TiMoN (Imma); DFT-PBEsol; volume 11.8 Å³/atom